First-principles data

In3 Pd1 Sc4 (space group P4/mmm), (110)-oriented surface, 7.0 Å thick film
functional: DFT-PBEsol
specific surface energy: 1.21 J/m^2

Ba1 Ni2 Si1 (space group P6₃/mmc), (112̄0)-oriented surface, 10.0 Å thick film
functional: DFT-r2SCAN
specific surface energy: 1.05 J/m^2

Pd2 Sc3 (space group P4/mbm), (100)-oriented surface, 3.6 Å thick film
functional: DFT-r2SCAN
specific surface energy: 1.54 J/m^2

Ca1 F6 Ga1 Li1 (space group P312), (112̄0)-oriented surface, 7.6 Å thick film
functional: DFT-r2SCAN
specific surface energy: 0.78 J/m^2